Calculated properties

Holes in scandium zirconate (Sc4Zr3O12) (P1, triclinic) was studied in HSE06 + spin-orbit coupling (remark: The holes are so heavy that they may hop rather than move in bands, which the calculation assumes), where its maximum S²σ/τ at 300 K equals 8.7 ×10¹⁰ W/(m K² s), its maximum S²σ/τ at 600 K equals 11 ×10¹⁰ W/(m K² s) and its maximum S²σ/τ at 900 K equals 11 ×10¹⁰ W/(m K² s).

Within r2SCAN + spin-orbit coupling, holes in Se4 Sn1 Te1 (C2/m, monoclinic) (remark: The undoped crystal's own electrons and holes change the coefficient by 10 μV/K or more up to 10¹⁸ per cm³ at 300 K, up to 10¹⁹ at 600 K and up to 10²⁰ at 900 K, and the second set's often at heavier doping and lower temperature too. Those values, of which some even have their sign reversed, hang on the gap, and on giving electrons and holes the same relaxation time. r2SCAN usually makes a gap too narrow. HSE06 gives these bands a gap of 0.47 eV) is found to have a largest ratio of power factor to scattering time at 300 K with a thermopower of at least 100 μV/K in magnitude of 13 ×10¹⁰ W/(m K² s).

Within HSE06 + spin-orbit coupling, electrons in the conduction band of Na4 O5 Te1 (P-1, triclinic) is found to have a maximum S²σ/τ at 300 K of 2.8 ×10¹⁰ W/(m K² s), a maximum S²σ/τ at 600 K of 7.6 ×10¹⁰ W/(m K² s) and a maximum S²σ/τ at 900 K of 13 ×10¹⁰ W/(m K² s).

Within HSE06 + spin-orbit coupling, electrons in the conduction band of In1 La2 O6 Y1 (P21/c, monoclinic) is found to have a largest ratio of power factor to scattering time at 600 K with a thermopower of at least 100 μV/K in magnitude of 7.8 ×10¹⁰ W/(m K² s).